{"formula": "LaYAl2O6", "sg": "R32, No. 155", "case": "Sn(Al), on 1 of 8 sublattice sites", "xc": "PBE", "lattice constant a [Å]": 5.443, "lattice constant c [Å]": 13.21, "mean distance from the doped site to its 6 nearest neighbours [Å]": 2.165, "change in volume per atom [%]": 4.549}